Simulation summary

Compound; System; Functional; Remark; Orders of magnitude by which uptake on W(110) is faster than on Si3N4 at 250 °C; Orders of magnitude by which uptake on W(110) is faster than on Si3N4 at 400 °C; Orders of magnitude by which uptake on W(110) is faster than on Si3N4 at 550 °C
bare W(110) versus amorphous Si3N4 with 4.3 NH2 and 4.3 NH per nm²; "initial uptake of WCl5 after the inhibitor acetylacetone (enol) (100 Pa; a layer with a one-molecule gap in each cell wherever it stays), precursor at 10 Pa"; transition-state theory on rev-vdW-DF2//r2SCAN+rVV10 (no better than guessing on published processes); "this method missed its lab check on sticking probabilities; first steps on ideal surfaces, not a film's selectivity; one patch of a glass that a learned potential made; the slab has a lower form; this approach missed its lab check on selectivity; uptake on W(110) may be too high"; 0.0; 0.0; 0.0